- W_5/NH-TiN(111) (full NH layer on the next N sites), lowest form found, unreacted with the surface: r2SCAN+rVV10 (remark: this method missed its lab check; a larger cell may hold a lower, longer shape; rests on an intact structure that is metastable against reacting with the surface; an idealized termination) E_(N−1) + E_1 − E_N (adsorbed clusters and isolated adatom) 0.48 eV
- Rh_4 adsorbed on pristine β-Mo2N(001), lowest form found, unreacted with the surface: r2SCAN+rVV10 (remark: this method missed its lab check; rests on an intact structure that is metastable against reacting with the surface; the slab's magnetism may be an artefact) E_(N−1) + E_1 − E_N (adsorbed clusters and isolated adatom) 0.39 eV, reaction energy for dissociation into adsorbed fragments of 2 and 2 atoms 1.30 eV
- a 4-atom Mg cluster on Cu(111), lowest form found, unreacted with the surface: DFT (PBEsol) (remark: the same calculation in r2SCAN+rVV10 missed its lab check; the program warned about an electronic state) E_(N−1) + E_1 − E_N (adsorbed clusters and isolated adatom) -0.10 eV
- Fe_5 cluster adsorbed on Ru(0001), lowest form found, unreacted with the surface: r2SCAN+rVV10 (remark: this method missed its lab check; a larger cell may hold a lower, longer shape; the program warned about an electronic state; its magnetic state differs between methods) E_(N−1) + E_1 − E_N (adsorbed clusters and isolated adatom) 0.28 eV
- Cu_6 on clean Si(100)-p(2×2) with buckled dimers, lowest form found, unreacted with the surface: r2SCAN+rVV10 (remark: this method missed its lab check; an atom lies within the surface; rests on an intact structure that is metastable against reacting with the surface) E_(N−1) + E_1 − E_N (adsorbed clusters and isolated adatom) 0.45 eV
- Al_3 cluster on the clean distorted cubic TaN(100) surface, lowest form found, unreacted with the surface: r2SCAN+rVV10 (remark: this method missed its lab check; the program warned about an electronic state; the slab's magnetism may be an artefact; a soft, vacancy-free slab, unlike the real crystal) E_(N−1) + E_1 − E_N (adsorbed clusters and isolated adatom) 0.21 eV
- Cu 6-atom cluster on α-cristobalite SiO2(101) with 4.9 F per square nanometre, lowest form found, unreacted with the surface: rev-vdW-DF2 (remark: the same calculation in r2SCAN+rVV10 missed its lab check; the program warned about an electronic state) E_(N−1) + E_1 − E_N (adsorbed clusters and isolated adatom) 2.73 eV
- supported Fe_4 cluster on a single layer of MoS2, lowest form found, unreacted with the surface: r2SCAN+rVV10 (remark: this method missed its lab check; rests on an intact structure that is metastable against reacting with the surface) E_(N−1) + E_1 − E_N (adsorbed clusters and isolated adatom) 1.39 eV, reaction energy for dissociation into adsorbed fragments of 2 and 2 atoms 2.13 eV
- Pt_5 cluster adsorbed on Ti(0001), lowest form found, unreacted with the surface: DFT (PBEsol) (remark: the same calculation in r2SCAN+rVV10 missed its lab check; includes a change of the slab's own moment; a larger cell may hold a lower, longer shape; the program warned about an electronic state; the slab's magnetism may be an artefact) E_(N−1) + E_1 − E_N (adsorbed clusters and isolated adatom) -0.03 eV
- a 6-atom Nb cluster on monolayer WSe2, lowest form found, unreacted with the surface: r2SCAN+rVV10 (remark: this method missed its lab check; the program warned about an electronic state) E_(N−1) + E_1 − E_N (adsorbed clusters and isolated adatom) 3.53 eV
- supported Rh_3 cluster on bare α-MoO3(010), lowest form found, unreacted with the surface: r2SCAN+rVV10 (remark: this method missed its lab check; an atom lies within the surface) E_(N−1) + E_1 − E_N (adsorbed clusters and isolated adatom) 0.33 eV